| formula | symmetry | case | method | remark | result |
|---|---|---|---|---|---|
| Ru3Ir | P-6m2 | - | DFT-r2SCAN | - | formation enthalpy -0.03 eV/atom |
| YRh2Al2 | Fmmm, no. 69 | - | DFT-HSE06 | - | atomic volume 17.7 Å³ per atom |
| Sb3GaSe2S2Te2 | Cm, no. 8 | - | rVV10 | - | atomic volume 28.7 Å³ per atom |
| HfRuRhIn | F-43m, no. 216 | - | rSCAN | doubtful: it includes the strain energy of another functional's geometry | formation enthalpy -0.75 eV/atom |
| MgIn2PbCl6 | R3, no. 146 | - | TASK | - | conduction-band effective mass 1.37 m0 |
| CuIn2 | Fm-3m, no. 225 | - | DFT-PBEsol | - | near-Fermi-level density of states (DOS, window half-width ≈ 0.2 eV) 0.337 states/eV per atom; average electron speed at the Fermi level 12.67 10⁵ m/s |
| SrZrN2 | R-3m | - | DFT-r2SCAN | - | atomic volume 14.6 Å³ per atom |
| CsRbAgSb | Ama2 | -1.5% biaxial strain in the (001) plane | DFT-r2SCAN | - | frequency of the lowest Γ-point optical mode (negative values denote imaginary frequencies) 34.88 cm^-1; mean clamped-ion dielectric constant 6.147; long-wavelength index of refraction (isotropic average) 2.479 |
| KNaCa2Cl2Br4 | Amm2 | - | DFT-r2SCAN | - | static relative permittivity 7.8 |
| CaS2 | C2/c | - | r2SCAN+D3(BJ)-ATM | doubtful | conduction-band effective mass 0.32 m0 |
| Y2WN4 | Fddd, no. 70 | - | DFT (LDA) | - | calculated direct gap Eg,dir 0.996 eV |
| Al2NP | Pmm2, no. 25 | - | DFT-r2SCAN | - | near-Fermi-level density of states (DOS, window half-width ≈ 0.4 eV) 0.034 states/eV per atom |